DFT results

compound, space group, case, experimental value, method, remark, result
InAlNSb, "P3m1, #156", +1.5% [11-20]/[1-100] shear strain, -, DFT-PBEsol, doubtful, average electron speed at the Fermi level 4.032 10⁵ m/s; elastic strain energy 0.050 meV per atom
ZrVN2, "P-6m2, #187", -, -, TPSS, doubtful, average electron speed at the Fermi level 2.971 10⁵ m/s
NiCu, "P-6m2, #187", -, -, PW91, -, average electron speed at the Fermi level 3.442 10⁵ m/s
HfNbN2, "P4/mmm, #123", -, -, DFT-PBE, doubtful, average electron speed at the Fermi level 8.129 10⁵ m/s
Mo2CoNi, "Pmmm, #47", -, -, DFT (LDA), doubtful, average electron speed at the Fermi level 3.225 10⁵ m/s
alpha′-Ag3In, "Pm-3m, #221", -, -, DFT-PBEsol, -, "average electron speed at the Fermi level 12.21 10⁵ m/s; intraband plasma frequency ωp (isotropic average) 8.438 eV; bulk resistivity × MFP, directional mean 9.076 10⁻¹⁶ Ω m²"
Ru2FePb, "Fm-3m, #225", -, -, DFT-PBE, -, average electron speed at the Fermi level 3.820 10⁵ m/s; Hill shear modulus 69.24 GPa; aggregate Young's modulus Y (VRH) 184.6 GPa; C11 254.6 GPa; C12 148.6 GPa; C44 82.82 GPa
hcp Ni, P63/mmc, -, -, WC, doubtful, average electron speed at the Fermi level 1.983 10⁵ m/s
tellurium, "C2/m, #12", -, -, DFT-PBEsol, -, average electron speed at the Fermi level 7.612 10⁵ m/s
L12 Ni3Pd, -, FM spin arrangement, -, DFT-r2SCAN, doubtful, average electron speed at the Fermi level 2.666 10⁵ m/s
bcc antimony, -, -, -, DFT-r2SCAN, doubtful, average electron speed at the Fermi level 14.81 10⁵ m/s; structural energy difference relative to the Pm-3m form 276.9 meV per atom
In3Ga, "Cmmm, #65", at a pressure of 3 GPa, -, DFT-PBEsol, doubtful, average electron speed at the Fermi level 11.04 10⁵ m/s
HfZrN2, "P-6m2, #187", +1% strain applied along the [1-100] axis, -, AM05, doubtful, average electron speed at the Fermi level 4.642 10⁵ m/s
WC-type vanadium nitride, -, -, -, DFT (LDA), -, average electron speed at the Fermi level 2.584 10⁵ m/s; ΔE relative to the B1 phase -207.6 meV per atom
PdCoO2 delafossite, -, -, -, DFT (LDA), -, average electron speed at the Fermi level 4.002 10⁵ m/s
HgAl3, "P-6m2, #187", -, -, DFT (LDA), doubtful, average electron speed at the Fermi level 10.60 10⁵ m/s
HfN, P63/mmc, +1% biaxial strain in the (0001) plane, -, PW91, doubtful, average electron speed at the Fermi level 4.727 10⁵ m/s
BaAs2, "P6/mmm, #191", same cell size and shape as BaSi2, -, DFT-PBE, doubtful, average electron speed at the Fermi level 6.829 10⁵ m/s
NaCl-type cadmium selenide, -, -, "CdSe (P63mc): shear modulus 15 GPa (polycrystal, 298 K), Young's modulus 50 GPa", PW91, -, average electron speed at the Fermi level 4.017 10⁵ m/s; Hill shear modulus 30.04 GPa; aggregate Young's modulus Y (VRH) 77.79 GPa; C11 117.6 GPa; C12 35.85 GPa; C44 24.40 GPa
Ag, Im-3m, -, -, revPBE, -, average electron speed at the Fermi level 14.06 10⁵ m/s
Cu2AlSn, "P-6m2, #187", -, -, DFT-PBEsol, -, average electron speed at the Fermi level 10.72 10⁵ m/s
Gd2SeP, "R-3m, #166", "biaxial ε∥ = +1%, (0001) plane", -, DFT-PBE, -, average electron speed at the Fermi level 3.958 10⁵ m/s; highest spin moment of any atom 6.931 Bohr magnetons
PtTe2, P-3m1, +1% biaxial strain in the (10-10) plane, -, DFT (LDA), doubtful, average electron speed at the Fermi level 5.377 10⁵ m/s
4H-gold, "P6_3/mmc, #194", -, -, DFT-PBE, doubtful, average electron speed at the Fermi level 13.08 10⁵ m/s
CdIn, "Pmmn, #59", -, -, DFT-PBEsol, doubtful, average electron speed at the Fermi level 11.20 10⁵ m/s
TaRuP2, "Pmm2, #25", same cell size and shape as TaNbP2, -, DFT-PBEsol, doubtful, average electron speed at the Fermi level 3.289 10⁵ m/s
sulfur, "C2/m, #12", -, -, DFT-r2SCAN, -, average electron speed at the Fermi level 4.880 10⁵ m/s
Mg, Im-3m, -, -, TPSS, doubtful, average electron speed at the Fermi level 10.92 10⁵ m/s
YGa3, "Pm-3m, #221", same cell size and shape as YAl3, -, DFT (LDA), doubtful, average electron speed at the Fermi level 6.626 10⁵ m/s
CuGaO2, P3m1, -, -, revPBE, -, average electron speed at the Fermi level 1.309 10⁵ m/s; highest spin moment of any atom 0.030 Bohr magnetons
alpha-manganese telluride, "P6_3/mmc, #194", -4.5% strain applied along the [0001] axis, "unstrained MnTe (NiAs type, P63/mmc): ordered moment 5 μB (for Mn)", DFT-PBE, -, average electron speed at the Fermi level 2.703 10⁵ m/s; highest spin moment of any atom 3.935 Bohr magnetons; elastic strain energy 8.356 meV per atom; applied uniaxial stress (σ > 0 for tension) -2.283 GPa
NiAg3, "Pm-3m, #221", -, -, DFT (LDA), -, average electron speed at the Fermi level 4.510 10⁵ m/s